Q: What does PBEsol give for tetragonal Cu₂InAlS₄ (1 0 0) (I4̄2m) (13.5 Å thick film)?
A: The γ_surf is 0.89 J/m^2.

Q: What does r2SCAN give for Ba-site Sr (SrBa) (next to 3 O) in monoclinic Ba₆IrO₂ (C2/m) (on 1 of 18 sublattice sites)?
A: The ΔE_sub is 0.02 eV.

Task: estimate the r2SCAN result for Zn-site Hg (HgZn) in tetragonal Cu₄Zn₄Al (I4/mmm) (on 1 of 12 sublattice sites).
Answer: average DOS within approximately ±0.4 eV of the Fermi level 0.235 states/eV per atom

Q: What does HSE06 give for O-site F (FO) (site 3 of 6) in triclinic BaLaZnNbO₆ (P1) (on 1 of 24 sublattice sites) (remark: doubtful: the cells may differ in a second way, such as a distortion that only some of them made, so their differences needn't come from the stated change)?
A: The cell parameter a is 5.740 Å, the unit-cell edge length b is 5.724 Å, the c-axis lattice parameter is 5.709 Å, the avg. dopant–NN distance (2 neighbors) is 2.201 Å and the volume change per atom is 0.938 %.

Task: estimate the HSE06 result for Zn substituting for Pd (next to 4 Hf and 8 Pd) in HfPd6Al (P4/mmm) (1 in 24).
Answer: average DOS within approximately ±0.4 eV of the Fermi level 0.109 states/eV per atom

Task: estimate the r2SCAN result for a (001) slab of TiGe (t ≈ 9 Å, outermost Ti atoms replaced with Zr).
Answer: workfunction 3.55 eV

Q: What does HSE06 give for Ga-site Li (LiGa) in hexagonal HfNiGa (P6̄2m) (on 1 of 9 sublattice sites)?
A: The average DOS within approximately ±0.4 eV of the Fermi level is 0.332 states/eV per atom.

Q: What does HISS give for a neutral Ge-on-Si antisite (GeSi) in orthorhombic Sr₂AgGeSi₂ (Fmmm) (24-atom supercell)?
A: The average DOS within approximately ±0.4 eV of the Fermi level is 0.129 states/eV per atom.